Computed values

Compound  Case  Method  Remark  Leading-edge position of the O K-edge XAS at σ_abs = 0.25 Mb [eV]  O K-edge XAS centroid (528–548 eV) [eV]  Photon energy of the 1st of 2 absorption maxima at the oxygen K edge [eV]  Position of the 2nd of 2 oxygen K-edge absorption peaks [eV]
amorphous InGaZnO4 with a low mass density of 5.24 g cm⁻³  O atom (of a hydroxyl; neighbours In at 2.14 Å (which has 5 O), In at 2.16 Å (5 O), Zn at 2.26 Å (5 O); H at 0.984 Å; 0.98 Å from the defect) at interstitial H (charge +1; as a hydroxyl; nearest metals In at 2.6 Å, Zn at 2.6 Å, Ga at 2.7 Å, In at 2.8 Å and Zn at 2.8 Å), spectral broadening 1 eV, measured ZnO peak used as the energy calibration standard  LAK with a full core hole on r²SCAN geometries  such values missed their lab check; a learned potential made the glass  533.63  539.26  535.4  538.6